Calculated properties

Crystal & Symmetry & System & Theory & Remark & Mean electron effective mass [electron masses] \\
\hline
SrCaNCl & P$\bar{6}$m2 & - & r2SCAN & - & 0.72 \\
Zn$_6$HfO$_8$ & Fm$\bar{3}$m & - & HISS & - & 0.29 \\
ZrSiC$_2$ & P3m1 & - & r2SCAN & doubtful & 0.26 \\
Te$_4$As$_3$PSe$_2$ & Cm & - & SCAN+rVV10 & - & 0.10 \\
Na$_2$Hf$_3$ZrN$_6$ & Cm & - & optB88-vdW & doubtful & 0.74 \\
Ca$_4$SeTe$_3$ & R3m & - & LDA & - & 0.30 \\
Cd$_2$HgZn$_2$Se$_5$ & R3m & - & HSE06 & - & 0.09 \\
MgCd$_2$HgTe$_4$ & I$\bar{4}$2m & - & HLE17 & - & 0.13 \\
Hf$_2$Zr$_2$S$_3$Se$_5$ & P3m1 & - & LDA & doubtful: the gap is so narrow that the bands may be inverted & 0.46 \\
CsKGaInCl$_6$ & R3 & - & r2SCAN & - & 0.41 \\
InAl$_3$SbAs$_3$ & P3m1 & - & PBEsol & - & 0.08 \\
K$_2$MgSiS$_4$ & I$\bar{4}$2m & - & PBEsol & doubtful & 0.30 \\
Ba3Hf2PbO9 & P-3m1 & - & r2SCAN+rVV10 & doubtful & 0.65 \\
Rb$_2$AcYTe$_3$S & Pm & - & TM & - & 0.50 \\
ScAuS2 & R-3m & - & PBEsol & doubtful & 0.38 \\
GeHfO$_3$ & R3m & - & SG4 & - & 0.61 \\
Mg$_3$Zn$_3$S$_5$Se & P3m1 & - & AK13 & - & 0.40 \\
Ba$_3$PtO$_4$ & I4/mmm & - & PBEsol & - & 0.47 \\
Sn3S4Se2 & P3m1 & - & LDA & - & 0.37 \\
Cs$_2$HgTe$_2$ & I4/mmm & - & LDA & - & 0.34 \\
Ba2AuAlO4 & P4/mmm & - & r2SCAN & doubtful & 1.00 \\
Sc$_2$S$_2$Te & Immm & - & PBEsol & - & 0.50 \\
Sc$_2$SnSiO$_7$ & Cm & - & PBEsol & - & 0.61 \\
SrMgNI & P-3m1 & - & PBEsol & - & 0.20 \\
RbNaZn$_2$P$_2$ & P4mm & - & optB88-vdW & - & 0.10 \\
cubic perovskite CsHgF$_3$ & - & -3.6% biaxial strain in the (111) plane, other dimensions held & LDA (VWN) & - & 0.32 \\
LuInSi$_2$O$_7$ & C2 & - & TM & - & 0.43 \\
CsScS$_2$O$_8$ & P$\bar{3}$m1 & - & TASK & doubtful & 1.58 \\
BaSe2O6 & R3 & - & rVV10 & - & 1.49 \\
Ge$_3$H$_{12}$GaN & R3m & - & PBEsol+D3(BJ) & doubtful & 0.46 \\
BeHg$_3$S$_4$ & P$\bar{4}$3m & - & PBEsol & - & 0.08 \\
In3Ga2P4Sb & Cm & - & N12 & - & 0.07 \\